{"formula": "Hf₂NbFe₈Al", "sg": "R3m", "xc": "r²SCAN", "average Hf Bader charge [e]": 1.39, "average Nb Bader charge [e]": 0.82, "average Fe Bader charge [e]": -0.55, "average Al Bader charge [e]": 0.78}
{"formula": "CaY₂PtO₆", "sg": "P2₁/c", "xc": "r²SCAN", "average Ca Bader charge [e]": 1.54, "average Y Bader charge [e]": 2.23, "average Pt Bader charge [e]": 1.57, "average O Bader charge [e]": -1.26}